β-Ga2O3 (C2/m) with Re on 8.33% of the Ga sites (3.2×10²¹ cm⁻³), periodic array of neutral dopants, site beside 6 O, at the undoped r2SCAN lattice, no spin-orbit coupling; HSE06 on r²SCAN geometries (remark: not checked against measurements); calculated mean energy of the minority-spin Re d level in the gap (above the valence band edge) 4.04 eV; calculated bottom of the minority-spin Re d level in the gap (above the valence band edge) 3.84 eV; calculated top of the minority-spin Re d level in the gap (above the valence band edge) 4.11 eV; filling of the minority-spin Re d level in the gap 100 %; share on Re of the minority-spin Re d level in the gap 83 %